amorphous HfO2 surface bearing 6.7 OH groups per nm², reaction O-H* + Hf(NMe2)4 → O-Hf(NMe2)3* + HNMe2 (Hf(NMe2)4 = tetrakis(dimethylamido)hafnium) at a full inhibitor layer of p-toluidine (bound by toluidine + OH* → C7H8N* + H2O; 4.2 per nm²), less one molecule per cell,, in-plane cell area 1.19 nm²
functional: rev-vdW-DF2//r²SCAN+rVV10
remark: not checked against measurements; one patch of a glass that a learned potential made
reaction energy from the separated reactants to the separated products: 0.29 eV

clean TiN(100), reaction RuO4 → RuO3* + O* at a full inhibitor layer of 2,2,6,6-tetramethyl-3,5-heptanedione (enol) (bound by Hthd → C11H19O2* + ½ H2; 1.7 per nm²), less one molecule per cell,, in-plane cell area 1.78 nm²
functional: rev-vdW-DF2//r²SCAN+rVV10
remark: not checked against measurements; its electronic state is in doubt; other bonds change too
reaction energy to the adsorbed products, relative to the separated reactants: -7.55 eV

AlN(0001), with NH2 on three in four of the top Al atoms and NH3 on the rest, carrying the product of Ru(chd)(CO)3 → Ru(chd)(CO)2* + CO, reaction Ru(chd)(CO)2* + H2 → Ru(chd)(CO)2(H2) (which leaves the surface), in-plane cell area 1.00 nm²
functional: rev-vdW-DF2//r²SCAN+rVV10
remark: not checked against measurements; the polar slab has an unscreened field; the surface rearranged as it relaxed
reaction energy from the separated reactants to the separated products: -0.53 eV

W(110)-(2×1)-O (0.5 ML, threefold hollow sites), reaction RuCp2 → C10H9Ru* + H* (by C-H scission, with the H going to the surface's O; RuCp2 = bis(cyclopentadienyl)ruthenium), in-plane cell area 1.13 nm²
functional: rev-vdW-DF2//r²SCAN+rVV10
remark: not checked against measurements
reaction energy to the adsorbed products, relative to the separated reactants: -0.28 eV

methyl-functionalized amorphous SiO2 (model of SiOCH) with 2.8 Si-CH3/nm² and 1.4 OH/nm², reaction O-H* + Ir(MeCp)(chd) → O-Ir(chd)* + MeCpH (Ir(MeCp)(chd) = (1,3-cyclohexadiene)(methylcyclopentadienyl)iridium), in-plane cell area 1.45 nm²
functional: r²SCAN+rVV10
remark: not checked against measurements; one patch of a glass that a learned potential made; the slab may have a lower form
reaction energy to the adsorbed products, relative to the separated reactants: 0.02 eV
reaction energy from the separated reactants to the separated products: 1.38 eV
reaction energy from the separated reactants to the separated products, with the surface annealed: 1.20 eV
desorption energy E_des of the gas-phase product: 1.37 eV

clean (111) facet of Cu, reaction [C6H6N]* + NiCp2 → C5H5* + [C6H6N]Ni(C5H5) (NiCp2 = bis(cyclopentadienyl)nickel) at a full inhibitor layer of aniline (bound by aniline → C6H6N* + ½ H2; 5.4 per nm²), less one molecule per cell,, in-plane cell area 1.48 nm²
functional: rev-vdW-DF2//r²SCAN+rVV10
remark: not checked against measurements
reaction energy from the separated reactants to the separated products: 1.10 eV

disordered RuO2 layer on Ru(0001), with 3.8 OH per nm² (a model of ruthenium's native oxide), reaction HfCp2Cl2 → Hf(C5H5)Cl2* + C5H5* (with further changes of bonds; HfCp2Cl2 = dichlorobis(cyclopentadienyl)hafnium), 1.57 nm² cell
functional: r²SCAN+rVV10
remark: not checked against measurements; one patch of a glass that a learned potential made; other bonds change too
reaction energy to the adsorbed products, relative to the separated reactants: -1.91 eV

bare Ta(110), reaction SiMe3(NMe2) → SiMe3* + NMe2* (SiMe3(NMe2) = (dimethylamino)trimethylsilane), 1.23 nm² cell
functional: rev-vdW-DF2//r²SCAN+rVV10
remark: not checked against measurements
reaction energy to the adsorbed products, relative to the separated reactants: -1.90 eV

a-MoO3 with 4.1 OH/nm² (Mo native oxide model), reaction O-[C4H12NSi]* + Hf(NMe2)4 → O-Hf(NMe2)3* + [C4H12NSi]NMe2 (Hf(NMe2)4 = tetrakis(dimethylamido)hafnium) at a full inhibitor layer of bis(dimethylamino)dimethylsilane (bound by SiMe2(NMe2)2 + H* → SiC4H12N* + C2H7N; 2.0 per nm²), in-plane cell area 1.46 nm²
functional: HSE06-D3(BJ)//r²SCAN+rVV10
remark: not checked against measurements; a structure isn't fully relaxed; one patch of a glass that a learned potential made
reaction energy to the adsorbed products, relative to the separated reactants: -1.43 eV

wurtzite-structure (B4) CoO(0001) with 5.7 bridging OH per nm², standing in for the native oxide of cobalt, reaction [C4H9O3P]* + HfCl4 → Cl* + [C4H9O3P]HfCl3* at a full inhibitor layer of butylphosphonic acid (bound by BuPO3H2 → PC4H10O3* + H*; 2.8 per nm²), less one molecule per cell,, in-plane cell area 1.40 nm²
functional: r²SCAN+rVV10
remark: not checked against measurements
reaction energy to the adsorbed products, relative to the separated reactants: -2.27 eV

β-Si3N4(0001) with 6.0 OH and 6.0 NH per nm², carrying the product of O-H* + Ru(EtCp)(dmpd) → O-Ru(EtCp)* + Hdmpd, reaction Ru(EtCp)* + H2 → RuH* + EtCpH, in-plane cell area 1.50 nm²
functional: rev-vdW-DF2//r²SCAN+rVV10
remark: not checked against measurements; the reference surface relaxed to a lower form; the slab has a lower form
reaction energy to the adsorbed products, relative to the separated reactants: 0.14 eV

clean (110) facet of Mo, reaction C8H20NSi* → CH2* + C7H18NSi* at a full inhibitor layer of butyl(dimethylamino)dimethylsilane (bound by SiMe2(nBu)(NMe2) → SiC8H20N* + ½ H2; 2.0 per nm²), in-plane cell area 1.54 nm²
functional: RPBE//r²SCAN+rVV10
remark: r2SCAN+rVV10 missed its lab check on layers' densities and losses; the products may lie far above their lowest places
reaction energy with products adsorbed: 0.20 eV

amorphous TiO2 with 4.1 OH per nm², carrying the product of O-H* + Ru(cymene)(chd) → O-Ru(cymene)(chd·H)*, reaction Ru(cymene)(chd·H)* + H2 → RuH(cymene)* + chd·H2, 1.46 nm² cell
functional: r²SCAN+rVV10
remark: not checked against measurements; one patch of a glass that a learned potential made
reaction energy to the adsorbed products, relative to the separated reactants: 0.29 eV
reaction energy from the separated reactants to the separated products: 1.23 eV
reaction energy from the separated reactants to the separated products, with the surface annealed: 1.13 eV
desorption energy E_des of the gas-phase product: 0.94 eV

clean (0001) facet of Ru, reaction [C8H18O3P]H* + Ru(EtCp)2 → [C8H18O3P]Ru(EtCp)* + EtCpH (Ru(EtCp)2 = bis(ethylcyclopentadienyl)ruthenium) at a full inhibitor layer of octylphosphonic acid (bound by OctPO3H2 → PC8H18O3* + ½ H2; 5.7 per nm²), less one molecule per cell,, in-plane cell area 1.57 nm²
functional: rev-vdW-DF2//r²SCAN+rVV10
remark: not checked against measurements; a product has no bond to the surface, and might desorb; the reference layer relaxed to a lower form
reaction energy to the adsorbed products, relative to the separated reactants: 2.17 eV

Si(100)-(2×1), with one H on each dimer atom, carrying the product of Si-H* + MoO2Cl2 → Si-MoO2Cl* + HCl (with one of its O inserted into a bond of the surface), reaction MoOCl(μ-O)* + H2 → MoHO(μ-O)* + HCl, in-plane cell area 1.18 nm²
functional: rev-vdW-DF2//r²SCAN+rVV10
remark: not checked against measurements; a structure isn't fully relaxed; the precursor's own reaction is doubtful
reaction energy to the adsorbed products, relative to the separated reactants: 0.96 eV
reaction energy from the separated reactants to the separated products: 1.68 eV

bare Co(0001), reaction MoO2Cl2 → MoOCl2* + O* at a full inhibitor layer of butylphosphonic acid (bound by BuPO3H2 → PC4H10O3* + ½ H2; 5.4 per nm²), 1.47 nm² cell
functional: optB88-vdW//r²SCAN+rVV10
remark: not checked against measurements; the inhibitors move aside, over an unknown barrier
reaction energy to the adsorbed products, relative to the separated reactants: 1.72 eV